| formula | symmetry | system | method | remark | result |
|---|---|---|---|---|---|
| As2SiTeO8 | #6 | - | GW (G0W0@PBE) | - | theoretical lowest direct bandgap 3.321 eV |
| Bi2AlFeO6 | R3 | -3% uniaxial strain along [0001] | mBJ | not the ground state | magnetization M 0.50 μB per atom |